Simulation summary

C12H18O4 (Cc) by r2SCAN+rVV10 shifted to the HSE06 gap -> threshold energy for direct absorption of 1 per micrometer 4.73 eV, theoretical absorption onset energy minus bandgap 0.00 eV, threshold energy for direct absorption of 10 per micrometer 4.75 eV, absorption coefficient at 589 nm from direct transitions 0.00 per μm, η_max of an ideal 0.5 μm thick solar cell (direct transitions only) 0.0 %
MnNbOF5·4H2O (P21, no. 4) by r2SCAN+U+rVV10 shifted to the HSE06 gap -> threshold energy for direct absorption of 1 per micrometer 3.60 eV, theoretical absorption onset energy minus bandgap 0.03 eV, threshold energy for direct absorption of 10 per micrometer 4.50 eV, absorption coefficient at 589 nm from direct transitions 0.00 per μm, η_max of an ideal 0.5 μm thick solar cell (direct transitions only) 0.3 %
C10H12O3 (P-1, no. 2) by r2SCAN+rVV10 shifted to the HSE06 gap -> threshold energy for direct absorption of 1 per micrometer 4.68 eV, theoretical absorption onset energy minus bandgap 0.10 eV, threshold energy for direct absorption of 10 per micrometer 4.88 eV, absorption coefficient at 589 nm from direct transitions 0.00 per μm, η_max of an ideal 0.5 μm thick solar cell (direct transitions only) 0.0 %
C26H30Cl2F2N4O2Pd (P-1) by r2SCAN+rVV10 shifted to the HSE06 gap -> threshold energy for direct absorption of 1 per micrometer 3.94 eV, theoretical absorption onset energy minus bandgap 0.04 eV, threshold energy for direct absorption of 10 per micrometer 4.47 eV, absorption coefficient at 589 nm from direct transitions 0.00 per μm, η_max of an ideal 0.5 μm thick solar cell (direct transitions only) 0.1 %
C12H12Br4N2O4 (C2/c, no. 15) by r2SCAN+rVV10 shifted to the HSE06 gap -> threshold energy for direct absorption of 1 per micrometer 4.63 eV, theoretical absorption onset energy minus bandgap 0.10 eV, threshold energy for direct absorption of 10 per micrometer 4.75 eV, absorption coefficient at 589 nm from direct transitions 0.00 per μm, η_max of an ideal 0.5 μm thick solar cell (direct transitions only) 0.0 %
Mg2NiO3 (P-3m1, no. 164) by r2SCAN+U shifted to the HSE06 gap -> threshold energy for direct absorption of 1 per micrometer 5.34 eV, theoretical absorption onset energy minus bandgap 0.26 eV, threshold energy for direct absorption of 10 per micrometer 5.67 eV, absorption coefficient at 589 nm from direct transitions 0.00 per μm, η_max of an ideal 0.5 μm thick solar cell (direct transitions only) 0.0 %
In6WO12 (R-3, no. 148) by r2SCAN shifted to the HSE06 gap -> threshold energy for direct absorption of 1 per micrometer 4.12 eV, theoretical absorption onset energy minus bandgap 0.41 eV, threshold energy for direct absorption of 10 per micrometer 4.55 eV, absorption coefficient at 589 nm from direct transitions 0.00 per μm, η_max of an ideal 0.5 μm thick solar cell (direct transitions only) 0.1 %
Cs5PaS5 (C2, no. 5) by r2SCAN+rVV10 shifted to the HSE06 gap -> threshold energy for direct absorption of 1 per micrometer 3.25 eV, theoretical absorption onset energy minus bandgap 0.11 eV, threshold energy for direct absorption of 10 per micrometer 3.62 eV, absorption coefficient at 589 nm from direct transitions 0.00 per μm, η_max of an ideal 0.5 μm thick solar cell (direct transitions only) 2.5 %